Simulation summary

r²SCAN+rVV10 run on clean molybdenum (110) surface, tetrakis(dimethylamido)molybdenum adsorbed on a full inhibitor layer of acetic acid (bound by AcOH → C2H3O* + O* + ½ H2; 3.9 per nm²), less one molecule per cell,, 1.54 nm² surface unit cell (remark: the adsorbed precursor is ionized, so this holds only at about one per cell) finished: shortest distance from the molecule's H to the surface's Mo = 3.10 Å, height of the precursor's Mo above the undisturbed layer's top heavy atom = 2.3 Å, net Bader charge of the adsorbed molecule = 0.52 e
DFT-r2SCAN run on amorphous ternary oxide containing indium and gallium in a mole ratio of 1 to 5, O atom (neighbours Ga at 1.83 Å (which has 4 O), Ga at 1.90 Å (4 O), Ga at 2.05 Å (4 O); 2.29 Å from the defect) at an O vacancy holding one H (charge -1; as H on metal; the missing O was bonded to 3 Ga; nearest metals Ga at 1.8 Å, Ga at 1.9 Å, Ga at 2.2 Å, Ga at 3.3 Å and Ga at 3.9 Å) (remark: not checked against measurements; a learned potential made the glass; metals trap two of the electrons, and in HSE06 such forms are almost never as stable as charge +1; without the cell's charged background, about 0.2 eV higher per unit of positive charge; with the core hole its sign may differ) finished: initial-state O 1s binding-energy shift (relative to its element's mean in the defect-free film) = 0.21 eV, initial-state O 1s binding-energy shift (relative to the same atom without the defect) = 0.61 eV
DD-r²SCAN run on cubic yttrium oxide (#206), Y-site Hf, most stable geometry for each charge state (remark: not checked against measurements) finished: lowest principal value of the elastic dipole (positive if it expands the crystal) (charge -1, Fermi level at the valence band top) = -4.9 eV, middle principal value of the elastic dipole (positive if it expands the crystal) (charge -1, Fermi level at the valence band top) = 0.0 eV, highest principal value of the elastic dipole (positive if it expands the crystal) (charge -1, Fermi level at the valence band top) = 2.3 eV
HSE06 on r²SCAN geometries run on amorphous ternary oxide containing indium and gallium in a mole ratio of 2 to 1, O vacancy (charge +1; the missing O was bonded to 1 In and 2 Ga; nearest metals Ga at 2.1 Å, Ga at 2.5 Å, In at 2.6 Å, In at 3.3 Å and Ga at 3.3 Å) (remark: not checked against measurements; a learned potential made the glass; it may ionize in a larger cell; this form is never the stable one in HSE06) finished: standard deviation of the whole ESR pattern from In, Ga and H hyperfine splittings = 105.7 mT, standard deviation of the whole ESR pattern from In, Ga and H hyperfine splittings (without the nucleus that adds most) = 48.8 mT, participation ratio of the spin (as a share of a cell of about 180 atoms) = 0.032